DFT results

PBEsol predicts that Zr2GeSiSe2 (P-4m2) has a density of 6.68 g/cm³ and a states at Fermi level of 0.14 per eV per atom.

r2SCAN predicts that a (130)-oriented surface of orthorhombic Rh5Ge3 (Pbam) has a surface energy of 1.72 J/m².

r2SCAN+rVV10 gives CaAgCl3 (R3c) a formation energy of -1.93 eV per atom.

r2SCAN gives La5CoS4 (I4/m) a net magnetic moment of 0.00 μB per atom.

r2SCAN gives cubic K2Sn2O3 (I2_13) a density of 4.13 g/cm³, an energy above competing phases of -54 meV/atom and a cohesive energy of 3.98 eV/atom. When K2Sn2O3 (rhombohedral, R-3m) is measured, the density is 3.98 g/cm³.

r2SCAN gives monoclinic HfTi2SnC2Sb (P2_1/m) a formation energy of -0.72 eV per atom.

r2SCAN, with faces that a learned potential relaxed and DFT didn't predicts that tetragonal WMn4Sb4 (I4/m) has a formation energy of a 5 nm particle, from slabs that a learned potential relaxed and DFT didn't of 0.097 eV per atom.

r2SCAN gives NaAlC (P4/nmm) a net magnetic moment of 0.00 μB per atom.

HSE06 gives orthorhombic CaSc2S4 (Pnma) a calculated band gap of 2.26 eV.

the study of doping limits (r2SCAN, against HSE06's band edges) gives monoclinic Zn3Al6SiP4Se8 (P2) a p-type doping limit above the valence-band top of 1.07 eV, a n-type doping limit below the conduction-band bottom of 1.13 eV and a lower doping limit of 1.07 eV.

r2SCAN predicts that HfPt7 (Fm-3m) has a volume of 15.7 Å³ per atom.

r2SCAN predicts that cubic K2BiNbO6 (P23) has a volume of 16.1 Å³ per atom.